DFT results

Zirconium atoms randomly occupying scandium lattice sites in Al3Sc in Pm-3m, #221 (c = 5.8/100 per lattice site, or 23% relative to Sc sites only) was studied in DFT-PBEsol, where its typical distance from Zr to the nearest Zr equals 4.06 Å, its typical distance from Zr to the nearest Sc equals 4.07 Å, its typical distance from Zr to the nearest Al equals 2.88 Å, its typical distance from Sc to the nearest Sc equals 4.07 Å, its typical distance from Sc to the nearest Al equals 2.87 Å and its typical distance from Al to the nearest Al equals 2.87 Å.